First-principles data

PBEsol run on CaTe, slab cut parallel to the (110) plane, thickness ≈ 9 Å, Zn substituted for the outermost Ca finished: mean distance to the nearest neighbour = 2.816 Å, height between the outermost atoms = 6.823 Å, distance from a replaced site to the nearest atom of the rest of the film = 2.664 Å
PBE run on orthorhombic ordered In₀.₈Ga₀.₂As (space group Imm2), (100) facet, thickness t = 4.3 Å finished: mean distance to the nearest neighbour = 2.553 Å, distance between the film's outermost nuclei = 2.846 Å, shortest distance between two atoms = 2.430 Å
PBE run on orthorhombic CsPbBr₃, (010) facet, thickness t = 7.0 Å finished: mean distance to the nearest neighbour = 3.030 Å, distance between the film's outermost nuclei = 6.808 Å, shortest distance between two atoms = 2.741 Å
r2SCAN run on BiAsSeTe2, sheet finished: mean distance to the nearest neighbour = 2.829 Å, height between the outermost atoms = 7.331 Å, lattice constant a = 4.141 Å, lattice constant b = 21.71 Å, mean distance from As to its 3 nearest neighbours = 2.746 Å